Calculated properties

Formula  Symmetry  System  Theory  Remark  Result
wurtzite AlN  P63mc  Be on Al's site next to Zr on Al's site, in its lowest form at each charge  DFT-HSE06  not checked against measurements  minimum eigenvalue of the elastic dipole tensor P(q = +1), electron chemical potential at the VBM (positive for a defect that expands the host) 5.7 eV; intermediate principal value of the elastic dipole tensor (positive = expansive) for charge state +1, Fermi level at the VBM 6.2 eV; largest principal elastic dipole component, q = +1, Fermi level referenced to and set at the VBM (positive sign for lattice dilation) 13.3 eV
4H-SiC  -  P substituting for Si paired with As substituting for Si, lowest-energy structure taken separately for each charge  DFT-HSE06  not checked against measurements  P_min (q = 0), lowest principal value of the elastic dipole tensor P_ij (P > 0 for expansion) 2.8 eV; intermediate principal elastic dipole component, charge 0 (sign convention: positive = expansive) 4.1 eV; highest principal component of the elastic dipole tensor, P_max (charge state 0, positive for expansion of the host) 16.4 eV
zinc-blende GaAs  F-43m  Fe on Ga's site next to a vacancy of Ga, in the lowest form on its migration path  DFT-HSE06  the same calculation in r2SCAN missed its lab check  minimum eigenvalue of the elastic dipole tensor P(q = -3), electron chemical potential at the VBM (positive for a defect that expands the host) -7.4 eV; intermediate principal value of the elastic dipole tensor (positive = expansive) for charge state -3, Fermi level at the VBM -4.7 eV; largest principal elastic dipole component, q = -3, Fermi level referenced to and set at the VBM (positive sign for lattice dilation) -3.7 eV
α-Al2O3  -  C substituting for O paired with C substituting for O, lowest-energy structure taken separately for each charge  DFT-HSE06  not checked against measurements  minimum eigenvalue of the elastic dipole tensor P(q = +2), electron chemical potential at the VBM (positive for a defect that expands the host) 7.4 eV; intermediate principal value of the elastic dipole tensor (positive = expansive) for charge state +2, Fermi level at the VBM 15.1 eV; largest principal elastic dipole component, q = +2, Fermi level referenced to and set at the VBM (positive sign for lattice dilation) 31.1 eV
tetragonal rutile SnO2  -  interstitial Mn atom, most stable configuration on the diffusion path  DD-r²SCAN  the supercell may bias an open shell's anisotropy; not checked against measurements  minimum eigenvalue of the elastic dipole tensor P(q = +2), electron chemical potential at the VBM (positive for a defect that expands the host) 8.4 eV; intermediate principal value of the elastic dipole tensor (positive = expansive) for charge state +2, Fermi level at the VBM 14.2 eV; largest principal elastic dipole component, q = +2, Fermi level referenced to and set at the VBM (positive sign for lattice dilation) 20.4 eV
diamond-cubic Ge  -  interstitial F atom paired with S at a substitutional site, lowest-energy structure taken separately for each charge  DFT-HSE06  -  minimum eigenvalue of the elastic dipole tensor P(q = +1), electron chemical potential at the VBM (positive for a defect that expands the host) 4.1 eV; intermediate principal value of the elastic dipole tensor (positive = expansive) for charge state +1, Fermi level at the VBM 4.1 eV; largest principal elastic dipole component, q = +1, Fermi level referenced to and set at the VBM (positive sign for lattice dilation) 8.3 eV
CuAu-I ordered InGaAs2  P-4m2  Pd on Ga's site, an ordered alloy, in its lowest form at each charge  DFT-HSE06  the spin is unsure; not checked against measurements  minimum eigenvalue of the elastic dipole tensor P(q = +1), electron chemical potential at the VBM (positive for a defect that expands the host) -6.1 eV; intermediate principal value of the elastic dipole tensor (positive = expansive) for charge state +1, Fermi level at the VBM -4.8 eV; largest principal elastic dipole component, q = +1, Fermi level referenced to and set at the VBM (positive sign for lattice dilation) 7.9 eV
cubic Y2O3  -  interstitial Pt atom, most stable configuration on the diffusion path  DFT-PBEsol  a rival form or path lies close; not checked against measurements  minimum eigenvalue of the elastic dipole tensor P(q = +2), electron chemical potential at the VBM (positive for a defect that expands the host) 3.8 eV; intermediate principal value of the elastic dipole tensor (positive = expansive) for charge state +2, Fermi level at the VBM 9.3 eV; largest principal elastic dipole component, q = +2, Fermi level referenced to and set at the VBM (positive sign for lattice dilation) 24.8 eV
beta-Ga2O3  -  Ge substituting for Ga paired with Ca substituting for Ga, lowest-energy structure taken separately for each charge  HSEsol  the supercell may bias an open shell's anisotropy; not checked against measurements  minimum eigenvalue of the elastic dipole tensor P(q = +1), electron chemical potential at the VBM (positive for a defect that expands the host) 6.5 eV; intermediate principal value of the elastic dipole tensor (positive = expansive) for charge state +1, Fermi level at the VBM 12.1 eV; largest principal elastic dipole component, q = +1, Fermi level referenced to and set at the VBM (positive sign for lattice dilation) 15.4 eV
β-Si3N4  P63/m  Ti substituting for Si paired with P substituting for Si, lowest-energy structure taken separately for each charge  DFT-r2SCAN  the supercell may bias an open shell's anisotropy; not checked against measurements  P_min (q = 0), lowest principal value of the elastic dipole tensor P_ij (P > 0 for expansion) 3.3 eV; intermediate principal elastic dipole component, charge 0 (sign convention: positive = expansive) 9.5 eV; highest principal component of the elastic dipole tensor, P_max (charge state 0, positive for expansion of the host) 16.0 eV
C  Fd-3m  O at a substitutional site paired with Mg at a substitutional site, lowest-energy structure taken separately for each charge  DFT-HSE06  -  minimum eigenvalue of the elastic dipole tensor P(q = -2), electron chemical potential at the VBM (positive for a defect that expands the host) 18.3 eV; intermediate principal value of the elastic dipole tensor (positive = expansive) for charge state -2, Fermi level at the VBM 29.5 eV; largest principal elastic dipole component, q = -2, Fermi level referenced to and set at the VBM (positive sign for lattice dilation) 60.9 eV
wurtzite ZnO  -  Cu substituting for Zn paired with Al substituting for Zn, lowest-energy structure taken separately for each charge  DFT-HSE06  not checked against measurements  minimum eigenvalue of the elastic dipole tensor P(q = +1), electron chemical potential at the VBM (positive for a defect that expands the host) -4.2 eV; intermediate principal value of the elastic dipole tensor (positive = expansive) for charge state +1, Fermi level at the VBM -2.0 eV; largest principal elastic dipole component, q = +1, Fermi level referenced to and set at the VBM (positive sign for lattice dilation) -0.4 eV
diamond cubic Si  Fd-3m  interstitial H atom paired with Pd at a substitutional site, lowest-energy structure taken separately for each charge  DD-r²SCAN  the spin is unsure  minimum eigenvalue of the elastic dipole tensor P(q = -1), electron chemical potential at the VBM (positive for a defect that expands the host) -10.5 eV; intermediate principal value of the elastic dipole tensor (positive = expansive) for charge state -1, Fermi level at the VBM 3.5 eV; largest principal elastic dipole component, q = -1, Fermi level referenced to and set at the VBM (positive sign for lattice dilation) 7.3 eV
HfSiO4  I41/amd  Si-on-Hf antisite defect paired with N substituting for O, lowest-energy structure taken separately for each charge  DFT-r2SCAN  not checked against measurements  minimum eigenvalue of the elastic dipole tensor P(q = +1), electron chemical potential at the VBM (positive for a defect that expands the host) -20.0 eV; intermediate principal value of the elastic dipole tensor (positive = expansive) for charge state +1, Fermi level at the VBM -15.5 eV; largest principal elastic dipole component, q = +1, Fermi level referenced to and set at the VBM (positive sign for lattice dilation) -0.8 eV
zinc-blende ZnS  F-43m  interstitial La, in the lowest form on its migration path  DFT-HSE06  not checked against measurements  minimum eigenvalue of the elastic dipole tensor P(q = +3), electron chemical potential at the VBM (positive for a defect that expands the host) 13.7 eV; intermediate principal value of the elastic dipole tensor (positive = expansive) for charge state +3, Fermi level at the VBM 25.8 eV; largest principal elastic dipole component, q = +3, Fermi level referenced to and set at the VBM (positive sign for lattice dilation) 25.9 eV
alpha-quartz SiO2  P3221  C on Si's site next to interstitial Li, in its lowest form at each charge  DFT-HSE06  not checked against measurements  minimum eigenvalue of the elastic dipole tensor P(q = -1), electron chemical potential at the VBM (positive for a defect that expands the host) -6.7 eV; intermediate principal value of the elastic dipole tensor (positive = expansive) for charge state -1, Fermi level at the VBM 6.3 eV; largest principal elastic dipole component, q = -1, Fermi level referenced to and set at the VBM (positive sign for lattice dilation) 10.6 eV
rutile GeO2  -  Sc substituting for Ge, lowest-energy structure taken separately for each charge  DFT-r2SCAN  not checked against measurements  minimum eigenvalue of the elastic dipole tensor P(q = -1), electron chemical potential at the VBM (positive for a defect that expands the host) 8.1 eV; intermediate principal value of the elastic dipole tensor (positive = expansive) for charge state -1, Fermi level at the VBM 17.5 eV; largest principal elastic dipole component, q = -1, Fermi level referenced to and set at the VBM (positive sign for lattice dilation) 18.0 eV
cubic GaSb  -  Zn substituting for Ga paired with Te substituting for Sb, lowest-energy structure taken separately for each charge  DD-r²SCAN  not checked against measurements  P_min (q = 0), lowest principal value of the elastic dipole tensor P_ij (P > 0 for expansion) 0.3 eV; intermediate principal elastic dipole component, charge 0 (sign convention: positive = expansive) 0.6 eV; highest principal component of the elastic dipole tensor, P_max (charge state 0, positive for expansion of the host) 0.6 eV
MgO  Fm-3m  Ti substituting for Mg paired with Sc substituting for Mg, lowest-energy structure taken separately for each charge  DD-r²SCAN  the supercell may bias an open shell's anisotropy; not checked against measurements  minimum eigenvalue of the elastic dipole tensor P(q = +1), electron chemical potential at the VBM (positive for a defect that expands the host) 7.9 eV; intermediate principal value of the elastic dipole tensor (positive = expansive) for charge state +1, Fermi level at the VBM 9.3 eV; largest principal elastic dipole component, q = +1, Fermi level referenced to and set at the VBM (positive sign for lattice dilation) 10.5 eV
ZrSiO4  I41/amd  La on Zr's site next to interstitial H, in its lowest form at each charge  DD-r²SCAN  the supercell may bias an open shell's anisotropy; not checked against measurements  minimum eigenvalue of the elastic dipole tensor P(q = +2), electron chemical potential at the VBM (positive for a defect that expands the host) 25.1 eV; intermediate principal value of the elastic dipole tensor (positive = expansive) for charge state +2, Fermi level at the VBM 28.7 eV; largest principal elastic dipole component, q = +2, Fermi level referenced to and set at the VBM (positive sign for lattice dilation) 39.8 eV
monoclinic HfO2  P21/c  Nb on Hf's site next to S on O's site, in its lowest form at each charge  DD-r²SCAN  the supercell may bias an open shell's anisotropy; not checked against measurements  minimum eigenvalue of the elastic dipole tensor P(q = -1), electron chemical potential at the VBM (positive for a defect that expands the host) -1.7 eV; intermediate principal value of the elastic dipole tensor (positive = expansive) for charge state -1, Fermi level at the VBM 10.2 eV; largest principal elastic dipole component, q = -1, Fermi level referenced to and set at the VBM (positive sign for lattice dilation) 22.5 eV
cubic BAs  F-43m  Bi on B's site, in its lowest form at each charge  HSEsol  not checked against measurements  P_min (q = 0), lowest principal value of the elastic dipole tensor P_ij (P > 0 for expansion) 22.9 eV; intermediate principal elastic dipole component, charge 0 (sign convention: positive = expansive) 22.9 eV; highest principal component of the elastic dipole tensor, P_max (charge state 0, positive for expansion of the host) 30.4 eV
wurtzite GaN  P63mc  N vacancy defect paired with Mn substituting for Ga, lowest-energy structure taken separately for each charge  DFT-r2SCAN  not checked against measurements  P_min (q = 0), lowest principal value of the elastic dipole tensor P_ij (P > 0 for expansion) -2.4 eV; intermediate principal elastic dipole component, charge 0 (sign convention: positive = expansive) -1.6 eV; highest principal component of the elastic dipole tensor, P_max (charge state 0, positive for expansion of the host) -0.8 eV
bixbyite In2O3  Ia-3  interstitial F atom paired with Zn substituting for In, lowest-energy structure taken separately for each charge  DFT-HSE06  the pair may not be bound; not checked against measurements  minimum eigenvalue of the elastic dipole tensor P(q = -2), electron chemical potential at the VBM (positive for a defect that expands the host) 2.2 eV; intermediate principal value of the elastic dipole tensor (positive = expansive) for charge state -2, Fermi level at the VBM 5.6 eV; largest principal elastic dipole component, q = -2, Fermi level referenced to and set at the VBM (positive sign for lattice dilation) 6.8 eV